DFT results

formula  symmetry  system  theory  remark  result
Co  -  film with its surfaces parallel to the (110) planes, thickness ~8 Å, Cu replacing the outermost Co atoms  DFT-r2SCAN  -  average DOS within approximately ±0.2 eV of the Fermi level 0.817 states/eV per atom; spin polarization near the Fermi level -57.26 %; maximum local spin moment 1.925 μB
BeZn2S2Se(11-20) slab  P3m1  t_film = 7.5 Å  DFT-PBEsol  -  specific surface energy 0.39 J m-2
Ga3AlP3Sb  Cm  -  SCAN  -  computed E_gap 0.00 eV
LiAgNb2N3F3  C2  -  DFT-r2SCAN  doubtful  reciprocal of the direction-averaged inverse hole effective mass 1.196 m_0
Sr2TiRuO6  P4/mmm  Sc substituting for Sr, 1 in 8  DFT-PBE  -  energy of substitution 1.19 eV
Re2Al  I4/mmm  titanium substitutional on rhenium (TiRe), substitution level 1/18  SevenNet-l3i5 (machine-learned potential)  -  energy of substitution -0.71 eV
SnPt2S3Se3  -  neutral Se vacancy (site 3 of 3) in a sheet, 27-atom cell, from the pure elements  DFT-PBE  doubtful: it includes the strain energy of another functional's geometry  defect formation enthalpy ΔHf 1.84 eV
Ge2SiN4  P2_1/m  -  DFT-PBE  doubtful  heat of formation -0.38 eV/atom
GdSb  Fm-3m  neutral interstitial gadolinium (Gd(i)), supercell of 32 atoms  DFT-r2SCAN  -  total magnetic moment per cell 121 μB; maximum local spin moment 7.207 μB
pre-perovskite PbTiO3  I4/m  vanadium substitutional on titanium, x_V = 25%  PBEsol+U  -  computed E_LUMO − E_HOMO 1.932 eV
ordered HfTe0.25S1.75  -  atomically thin sheet  PET-OMAD-S (machine-learned potential)  doubtful: the cell and its end members may not have kept one structure  mixing enthalpy ΔH_mix with respect to HfS2 and HfTe2 in the same 2D structure 1.438 meV/atom
WMoS2Se2  Pm  -  PET-OMat-S+D3(BJ) (machine-learned potential)  -  Hill-averaged shear modulus GH 37.37 GPa; Young's modulus (Voigt–Reuss–Hill average) 93.20 GPa; Poisson's ratio (Voigt–Reuss–Hill average) 0.247
Sc4InN5  C2/m  (100) surface, 4.6 Å film  DFT-PBE  -  electron work function 3.26 eV
TaWMo  Fmm2  (110) surface, 3.9 Å film  EAM (force field)  -  specific surface energy 2.67 J m-2
Hf3ZrNb4N8  P-6m2  neutral Hf-on-Nb antisite (site 2 of 2), 32-atom cell  WC  -  average DOS within approximately ±0.4 eV of the Fermi level 0.357 states/eV per atom
Pb4SeTe3  P4/mmm  Sb substituting for Te (site 2 of 2), 8.33% Sb  r2SCAN0  -  computed largest gap near EF 0.591 eV; computed E_LUMO − E_HOMO 0.000 eV
La2AuAgSb4  P-4m2  copper substitutional on silver (CuAg), substitution level 1/4  DFT-r2SCAN  -  average DOS within approximately ±0.4 eV of the Fermi level 0.257 states/eV per atom
CoNi2Si6  P-3m1  -  DFT-PBE  -  volume 13.1 Å³/atom
pyrite PtP2(001) slab  -  t_film = 5.7 Å  DFT-PBEsol  -  average nearest-neighbor distance 2.210 angstrom; slab thickness d between the centres of the outermost atoms 3.926 angstrom; separation of the closest pair of atoms 2.153 angstrom
Ge5Si  Imm2  -  DFT-r2SCAN  -  length of lattice vector a 3.984 angstrom; b-axis length 11.95 angstrom; lattice parameter c 5.628 angstrom; density ρ 4.850 g/cm³; average nearest-neighbor distance 2.420 angstrom; closest contact distance among atoms other than hydrogen 2.401 angstrom
ordered WGe0.5Si1.5  Cmmm  neutral antisite germanium on the silicon sublattice (GeSi) (next to 1 Ge, 4 Si and 5 W), 24-atom host supercell, chemical potentials taken from the elemental phases  DFT-PBE  doubtful: it includes the strain energy of another functional's geometry  defect formation enthalpy ΔHf 0.82 eV
AlBN2  R3m  -  DFT-PBE  -  computed largest gap near EF 2.953 eV; computed E_LUMO − E_HOMO 2.953 eV
tetragonal ZrOS  P4/nmm  (101) surface, 9.3 Å film  PBE0  -  CBM depth below vacuum 3.43 eV
MoSeTe  -  neutral antisite molybdenum on the selenium sublattice (MoSe) in a sheet, supercell of 36 atoms  DFT (LDA)  -  total magnetic moment per cell 2 μB; maximum local spin moment 1.312 μB